Simulation summary

Ti4VC2N3 in R3m, rhombohedral, Pb substituting for Ti (site 1 of 4), sublattice concentration 1/16
functional: SevenNet-0 (machine-learned potential)
substitution energy: 6.8 eV